Simulation summary

[DFT-PBEsol] TaLi3S4 [#215] (remark: without LO-TO splitting): highest zone-center phonon frequency = 457 cm⁻¹